## HCO adsorbed on Rh(111) precovered with 3.0 PF3 per nm², 1.01 nm² cell
rev-vdW-DF2 results
shortest C-Rh distance (adsorbate C, surface Rh): 2.08 Å
shortest O-Rh distance (adsorbate O, surface Rh): 2.07 Å
C-H bond length of the adsorbed species: 1.11 Å
C-O bond length of the adsorbed species: 1.29 Å